First-principles data

crystal & system & theory & remark & average magnesium Born charge along a [e] & site-averaged b-axis Born effective charge of magnesium [e] & avg. Mg Born effective charge (BEC, cc component) [e] & average calcium Born charge along a [e] & site-averaged b-axis Born effective charge of calcium [e] & avg. Ca Born effective charge (BEC, cc component) [e] \\
\hline
a (111) superlattice of rock-salt MgO and CaO & 3 and 1 cation planes in turn, stress-free, space group R-3m, pseudocubic axes a ≤ b ≤ c & PBEsol on r2SCAN+rVV10 geometries & not checked against measurements & 2.04 & 2.04 & 2.04 & 2.27 & 2.27 & 2.27 \\